DFT results

## ordered Mg₀.₇₅Zn₀.₂₅Cl₂ (P1)
PBEsol results
alloy formation enthalpy from the Pna21 parent compounds ZnCl₂ and MgCl₂: 0.549 meV/atom